Calculated properties

## h-BN, C atom occupying a B lattice site, at the measured lattice, charge 0, spin 1/2, about C3v symmetry, nucleus: B with 3 N at 1.44 to 1.45 Å, 4.33 Å from the atom with the most spin, mean of 3 alike
hybrid DFT (HSE06) results
remark: in a test radical the isotropic part was over 25% off the all-electron value
A(¹¹B) principal value (smallest in magnitude): -0.06 MHz
¹¹B principal hyperfine component A_2 (intermediate in magnitude): 0.76 MHz
largest-magnitude principal value of the ¹¹B hyperfine tensor: 1.41 MHz
core-polarization contribution to the ¹¹B isotropic hyperfine coupling constant: -0.78 MHz

## 4H-SiC (space group P63mc), B on C's site next to B on C's site, 4H polytype, charge +1, spin 1/2, on the quasi-cubic site of C and the quasi-cubic site of C, about C1 symmetry, nucleus: B with 4 Si at 1.94 to 2.12 Å, part of the defect and with the most spin
hybrid DFT (HSE06) results
remark: probably depends on the cell's size; in a test radical the isotropic part was over 25% off the all-electron value
A(¹¹B) principal value (smallest in magnitude): -3.18 MHz
¹¹B principal hyperfine component A_2 (intermediate in magnitude): -4.22 MHz
largest-magnitude principal value of the ¹¹B hyperfine tensor: 29.7 MHz
core-polarization contribution to the ¹¹B isotropic hyperfine coupling constant: -14.1 MHz